Calculated properties

MACE-MPA-0 (machine-learned potential) predicts that a neutral vacancy on the Y sublattice in Al2YN3 (#164) (24-site supercell, all Δμ = 0 relative to the elemental phases) has an E_form of 5.17 eV.
PET-OMat-S (machine-learned potential) gives a neutral Si vacancy (site 1 of 3) in SnSi2Ge3 (Cm) (36-atom cell, from the pure elements) an E_form of 1.73 eV.
DFT (LDA) gives a neutral vacancy on the Sb sublattice in AlInPSb (#25) (32-site supercell, all Δμ = 0 relative to the elemental phases) (remark: doubtful: it includes the strain energy of another functional's geometry) an E_form of 2.37 eV.
MACE-MPA-0+D3(BJ) (machine-learned potential) predicts that a neutral Sn interstitial in SnPt2S3Se3 (P3m1) (36-atom cell, from the pure elements) has an E_form of 0.45 eV.
DFT (LDA) gives a neutral B-on-P antisite (4-fold site) in InBP2 (#160) (28-site supercell, all Δμ = 0 relative to the elemental phases) (remark: doubtful: it includes the strain energy of another functional's geometry) an E_form of 1.33 eV.
DFT (LDA) predicts that a neutral S-on-Se antisite (site 4 of 5) in Sn2TiSSe5 (#156) (36-site supercell, all Δμ = 0 relative to the elemental phases) (remark: doubtful: it includes the strain energy of another functional's geometry) has an E_form of -0.55 eV.
DFT-PBEsol predicts that a neutral vacancy on the Cu sublattice (site 4 of 4) in Cu7InO4 (#12) (24-site supercell, all Δμ = 0 relative to the elemental phases) has an E_form of 0.39 eV.
DFT-PBE predicts that a neutral vacancy on the N sublattice (site 4 of 4) in GeSi2N4 (#11) (28-site supercell, all Δμ = 0 relative to the elemental phases) (remark: doubtful) has an E_form of 4.29 eV.
DFT (LDA) gives a neutral vacancy on the Te sublattice (site 4 of 4) in ordered W0.25Mo0.75Te2 (#44) (24-site supercell, all Δμ = 0 relative to the elemental phases) (remark: doubtful: it includes the strain energy of another functional's geometry) an E_form of 3.30 eV.
TPSS predicts that neutral O at an interstitial site in Hf5CN4 (#166) (30-site supercell, all Δμ = 0 relative to the elemental phases) (remark: doubtful: it includes the strain energy of another functional's geometry) has an E_form of -0.37 eV.
DFT-PBEsol gives neutral H at an interstitial site in ordered Ta0.5Nb0.5C (#166) (28-site supercell, all Δμ = 0 relative to the elemental phases) an E_form of 1.64 eV.
DFT-PBEsol predicts that a neutral Zr-on-Hf antisite in HfZr2SiO8 (#65) (48-site supercell, all Δμ = 0 relative to the elemental phases) (remark: doubtful: it includes the strain energy of another functional's geometry) has an E_form of 0.35 eV.
MACE-MPA-0 (machine-learned potential) gives neutral Li at an interstitial site in HfSi5N8 (#82) (28-site supercell, all Δμ = 0 relative to the elemental phases) an E_form of 1.23 eV.
DFT-r2SCAN gives neutral B at an interstitial site in pyrite-type silicon diphosphide (phosphorus-rich, 24 atoms/cell) an E_form of 1.55 eV.
WC gives a neutral vacancy on the Co sublattice in shandite-type Sn2Co3S2 (28-site supercell, all Δμ = 0 relative to the elemental phases) (remark: doubtful: it includes the strain energy of another functional's geometry) an E_form of 0.72 eV.
DFT-PBEsol predicts that a neutral vacancy on the Sc sublattice in ordered Sc0.5Ga0.5N (#156) (36-site supercell, all Δμ = 0 relative to the elemental phases) has an E_form of 10.06 eV.
PBE+D3 gives a neutral vacancy on the Cd sublattice in CdPbI4 (#166) (24-site supercell, all Δμ = 0 relative to the elemental phases) an E_form of 3.30 eV.
PBE+D3(BJ) predicts that a neutral vacancy on the Hf sublattice (next to 6 Te) in ordered HfSe0.5Te1.5 (#156) (24-site supercell, all Δμ = 0 relative to the elemental phases) has an E_form of 3.55 eV.
DFT (LDA) gives a neutral Ti vacancy in TiNbRu2 (P4/mmm) (32-atom cell, from the pure elements) (remark: doubtful: it includes the strain energy of another functional's geometry) an E_form of 2.43 eV.
DFT-PBE gives neutral N at an interstitial site in ε-hafnium dihydride (#139) (hydrogen-rich, 24 atoms/cell) (remark: doubtful: it includes the strain energy of another functional's geometry) an E_form of 0.10 eV.
DFT-PBE predicts that a neutral Ge-on-Si antisite in ordered Ge0.75Si0.25 (#166) (silicon-rich, 32 atoms/cell) has an E_form of -0.06 eV.
PET-OMat-S (machine-learned potential) predicts that a neutral Pt vacancy in L11 PtAg (R-3m) (32-atom cell, Pt-rich) has an E_form of 1.68 eV.
DFT-PBE gives a neutral vacancy on the Zr sublattice (site 2 of 2) in ordered Hf0.25Zr0.75O2 (#25) (24-site supercell, all Δμ = 0 relative to the elemental phases) an E_form of 15.87 eV.
DFT-PBEsol predicts that a neutral Sn-on-Si antisite in Mg2SnSiN4 (I-4) (32-atom cell, from the pure elements) has an E_form of 3.79 eV.